r2SCAN shifted to the HSE06 gap run on Ca₂Nb₂O₇ (Cmc2₁) finished: refractive index at long wavelengths = 2.06, electronic permittivity = 4.26, refractive index at 589 nm = 2.12, birefringence at long wavelengths = 0.028, birefringence at 589 nm = 0.027, Abbe number = 29; vs expt.: Ca2Nb2O7 (P21): refractive index 2.17 (single crystal, greatest principal value)